First-principles data

Within r2SCAN, TaTi2HfO8 (Pm) is found to have a Ta-site bond length averaged over the 6 nearest neighbours of 2.000 Å.

Within PBE, NbTa2TiO8 (C2/m) is found to have a Ta-site bond length averaged over the 6 nearest neighbours of 2.037 Å.

TaMo3N4 (P2/m) was studied in r2SCAN, where its Ta-site bond length averaged over the 6 nearest neighbours equals 2.189 Å.

PtTaS4 (P2/m) was studied in PBE+D3(BJ), where its Ta-site bond length averaged over the 6 nearest neighbours equals 2.466 Å.

Within r²SCAN+D3(BJ), Ta4Se5S3 (Cm) is found to have a Ta-site bond length averaged over the 6 nearest neighbours of 2.547 Å.

Li5TaO5 (C2/m) was studied in PBE, where its Ta-site bond length averaged over the 6 nearest neighbours equals 2.003 Å.

Ta3Zr4N7 (C2/m) was studied in PBEsol, where its Ta-site bond length averaged over the 6 nearest neighbours equals 2.214 Å.